Computed values

- F3H4NS (P1, No. 1), window: 500 900: r2SCAN+D4 wavenumber of the most intense infrared band in the 500–900 cm⁻¹ region 578 cm⁻¹, IR intensity of the strongest mode between 500 and 900 cm⁻¹ 415 km/mol per formula unit, total IR intensity per unit volume between 500 and 900 cm⁻¹ 6.31 km/mol per Å³, maximum zone-center phonon frequency without the nonanalytic correction 3437 cm⁻¹